Computed values

## ordered ZrS₁.₅Se₀.₅, atomically thin sheet, biaxial strain ε∥ = +1.6%
GFN1-xTB (tight binding) results
strain energy Es: 5.677 meV per atom
avg. in-plane σ2D (tension > 0): 1.437 N/m

## hexagonal lanthanum oxide, under biaxial strain of +2% in the (0001) plane
PBE results
strain energy Es: 8.404 meV per atom
mean in-plane stress σ∥ (positive = tensile): 4.049 GPa

## Sn2GeSi3N8 (Pm), -2.4% uniaxial strain along [001]
SevenNet-0 (machine-learned potential) results
strain energy Es: 3.300 meV per atom
axial stress under uniaxial loading (tensile positive): -3.212 GPa

## IrO₅W (Amm2), under biaxial strain of +1.6% in the (001) plane
MACE-MPA-0 (machine-learned potential) results
strain energy Es: 9.395 meV per atom
mean in-plane stress σ∥ (positive = tensile): 6.629 GPa

## ordered Hf₀.₇₅Zr₀.₂₅O₂ (P-42m), under biaxial strain of +1% in the (001) plane
PBEsol results
strain energy Es: 3.738 meV per atom
mean in-plane stress σ∥ (positive = tensile): 5.831 GPa

## Cu₂MgSe₂ (P-4m2), uniaxially strained by +0.5% along [100]
PBE+D3(BJ) results
strain energy Es: 0.127 meV per atom
axial stress under uniaxial loading (tensile positive): 0.400 GPa

## CoNi₃Si₈ (Pm-3m), under biaxial strain of +0.5% in the (001) plane
PBE results
strain energy Es: 0.442 meV per atom
mean in-plane stress σ∥ (positive = tensile): 1.073 GPa

## Ag₃Au₅ (I4/mmm), under biaxial strain of +1% in the (110) plane
PBEsol results
strain energy Es: 0.851 meV per atom
mean in-plane stress σ∥ (positive = tensile): 0.829 GPa

## Ca₂Cu₆P₅ (I4/mmm), under biaxial strain of +2% in the (001) plane
PET-OMat-S (machine-learned potential) results
strain energy Es: 5.074 meV per atom
mean in-plane stress σ∥ (positive = tensile): 2.608 GPa

## MoSeTe, atomically thin sheet, biaxial strain ε∥ = +4.5%
RPBE results
strain energy Es: 43.71 meV per atom
avg. in-plane σ2D (tension > 0): 3.981 N/m

## AsMg₃P (Cmme), uniaxially strained by +2.4% along [001], zero transverse strain
PBEsol results
strain energy Es: 3.966 meV per atom
axial stress under uniaxial loading (tensile positive): 2.354 GPa

## AsIn₃Sb₂ (Imm2), uniaxially strained by +1.5% along [100], zero transverse strain
PBE results
strain energy Es: 1.632 meV per atom
axial stress under uniaxial loading (tensile positive): 0.985 GPa

## F₆NbZr (Fm-3m), under biaxial strain of +1% in the (111) plane
SevenNet-l3i5 (machine-learned potential) results
strain energy Es: 0.277 meV per atom
mean in-plane stress σ∥ (positive = tensile): 0.251 GPa

## wurtzite magnesium telluride (P6₃mc), under biaxial strain of +4.5% in the (10-10) plane
PET-OMAD-S+D3(BJ) (machine-learned potential) results
strain energy Es: 20.32 meV per atom
mean in-plane stress σ∥ (positive = tensile): 2.264 GPa

## ordered GeS₀.₂₅Se₀.₇₅ (Pm), under biaxial strain of -1% in the (001) plane
rev-vdW-DF2 results
strain energy Es: 1.606 meV per atom
mean in-plane stress σ∥ (positive = tensile): -1.060 GPa

## w-boron nitride, uniaxially strained by +3% along [11-20]
MACE-MPA-0 (machine-learned potential) results
strain energy Es: 12.22 meV per atom
axial stress under uniaxial loading (tensile positive): 21.73 GPa

## ordered Ge₀.₅Sn₀.₅Se₂, atomically thin sheet, biaxial strain ε∥ = +2.4%
PBE results
strain energy Es: 11.15 meV per atom
avg. in-plane σ2D (tension > 0): 1.751 N/m

## Ta3NiSi4 (Pm), -1.5% biaxial strain in the (001) plane
PBEsol results
strain energy Es: 4.011 meV per atom
mean in-plane stress σ∥ (positive = tensile): -2.955 GPa

## Ba₂Ca₂Cu₃HgO₈ (P4/mmm), uniaxially strained by +1.6% along [100]
MACE-MPA-0 (machine-learned potential) results
strain energy Es: 1.730 meV per atom
axial stress under uniaxial loading (tensile positive): 2.221 GPa

## YScTa2O8 (P2), -0.8% biaxial strain in the (001) plane
SevenNet-l3i5 (machine-learned potential) results
strain energy Es: 1.260 meV per atom
mean in-plane stress σ∥ (positive = tensile): -2.024 GPa

## FeN₂W (P-6m2), shear strain of +2.25% between the [11-20] and [0001] directions
SevenNet-l3i5 (machine-learned potential) results
strain energy Es: 0.481 meV per atom
shear stress: 0.659 GPa

## AsIn₃P₂ (Pmm2), under biaxial strain of -1% in the (001) plane
r2SCAN results
strain energy Es: 1.495 meV per atom
mean in-plane stress σ∥ (positive = tensile): -0.903 GPa

## CZTSe (I-42m), under biaxial strain of +2.4% in the (001) plane
r2SCAN results
strain energy Es: 5.717 meV per atom
mean in-plane stress σ∥ (positive = tensile): 1.645 GPa

## Cd₃MgO₆Zn₂ (P31m), uniaxially strained by -1% along [11-20]
r2SCAN results
strain energy Es: 0.343 meV per atom
axial stress under uniaxial loading (tensile positive): -0.774 GPa

## O₂PbZn (P4mm), uniaxially strained by -1% along [100]
rev-vdW-DF2 results
strain energy Es: 0.018 meV per atom
axial stress under uniaxial loading (tensile positive): -0.051 GPa

## zirconium silicate (Imm2), shear strain of +1.2% between the [100] and [001] directions
PET-OMat-S (machine-learned potential) results
strain energy Es: 0.160 meV per atom
shear stress: 0.193 GPa

## GeHgLi₂O₄ (C222₁), uniaxially strained by -1.5% along [010]
SevenNet-0+D3(BJ) (machine-learned potential) results
strain energy Es: 0.676 meV per atom
axial stress under uniaxial loading (tensile positive): -1.117 GPa

## In₅N₂Sb₃ (I-4m2), under biaxial strain of +1.6% in the (001) plane
PET-OMat-S (machine-learned potential) results
strain energy Es: 2.725 meV per atom
mean in-plane stress σ∥ (positive = tensile): 0.975 GPa

## Mo₂W (Fmmm), shear strain of +1.2% between the [100] and [001] directions
PET-OMat-S (machine-learned potential) results
strain energy Es: 0.768 meV per atom
shear stress: 1.290 GPa

## cadmium metastannate (R32), under biaxial strain of +3% in the (0001) plane
PBE+D3(BJ) results
strain energy Es: 20.57 meV per atom
mean in-plane stress σ∥ (positive = tensile): 7.988 GPa

## LuO₇ScSi₂ (C2), shear strain of +5.4% between the [010] and [001] directions
PBEsol results
strain energy Es: 7.921 meV per atom
shear stress: 3.927 GPa
directionally averaged hole effective mass (harmonic mean): 2.463 m_0

## ordered Na₀.₇₅Li₀.₂₅S (P3m1), under biaxial strain of +1% in the (0001) plane
LDA results
strain energy Es: 0.772 meV per atom
mean in-plane stress σ∥ (positive = tensile): 0.862 GPa